Simulation summary

| compound | system | theory | remark | quadrupole coupling C_Q of ¹⁷O [MHz] |
|---|---|---|---|---|
| a-InGaZnO4 cooled at a rate of 270 × 10¹² K/s | O atom (bonded to 3 In and 1 Ga; 3.32 Å from the defect) at interstitial H (charge -1; as H on metal; nearest metals In at 1.8 Å, In at 1.9 Å, In at 2.6 Å, Zn at 3.2 Å and In at 3.6 Å) | HSE06 on r²SCAN geometries | such values missed their lab check; a learned potential made the glass; usually not the lowest form at this charge | -2.75 |